Calculated properties

r²SCAN gives anti-ThCr2Si2-type La2BiO2 ((001) in-plane biaxial strain of +1.6%) (remark: without LO-TO splitting) a highest optical phonon frequency at Γ of 412 1/cm.
GGA-PBEsol predicts that Heusler TaNi2Al (lattice fixed to that of TaNi2Ga) has a net spin moment of 0.00 Bohr magnetons per atom.
MACE-MPA-0 (machine-learned potential) predicts that Bi2Ti4O11 (C2/m) has a heat of formation of -2.70 eV per atom.
r2SCAN+SOC predicts that Mg3Zn3S2Se2Te2 (C2) has a heat of formation of -1.07 eV per atom.